Simulation summary

compound, space group, system, method, result
Cd4Zn3S6Se, R3m, -0.5% biaxial strain in the (0001) plane, SevenNet-l3i5 (machine-learned potential), softest optical mode frequency at q = 0 (negative if unstable) 22.41 1/cm
hexagonal Cu₆ZnGe, "P-6m2, No. 187", -, SevenNet-0 (machine-learned potential), formation enthalpy -0.04 eV per atom